First-principles data

When MgI$_{2}$·2H$_{2}$O [C2/m, #12] is calculated with r2SCAN+rVV10, the ΔE(VB1–VB2) is 0.07 eV. We ran r2SCAN+rVV10 on C$_{7}$H$_{6}$N$_{2}$S [P2$_{1}$/m, #11] and found that its ΔE(VB1–VB2) is 0.00 eV. We ran r2SCAN+rVV10 on RbLi2InCl6 [R-3] and found that its ΔE(VB1–VB2) is 0.00 eV. We ran r2SCAN meta-GGA on sodium orthothiosilicate [P-42$_{1}$c, #114] and found that its ΔE(VB1–VB2) is 0.00 eV. When LaBiS$_{3}$ [P2$_{1}$/c, #14] is calculated with r2SCAN+rVV10, the ΔE(VB1–VB2) is 0.01 eV. We ran r2SCAN+rVV10 on BeSiSb$_{2}$ [I-42d, #122] and found that its ΔE(VB1–VB2) is 0.00 eV. We ran r2SCAN+rVV10 on BaAcAgS$_{3}$ [Cmcm, #63] and found that its ΔE(VB1–VB2) is 0.00 eV. When Sr2HgO2At2 [C2/m] is calculated with r2SCAN+rVV10, the ΔE(VB1–VB2) is 0.13 eV. We ran r2SCAN meta-GGA on RaNi2S4 [P21/m] and found that its ΔE(VB1–VB2) is 0.12 eV. When BaB2S4 [R-3c] is calculated with r2SCAN+rVV10, the ΔE(VB1–VB2) is 0.00 eV. When Cs5CuPoO2 [P4/mmm] is calculated with r2SCAN+rVV10, the ΔE(VB1–VB2) is 0.00 eV. When strontium zinc niobate [P-3m1, #164] is calculated with r2SCAN meta-GGA, the ΔE(VB1–VB2) is 0.00 eV.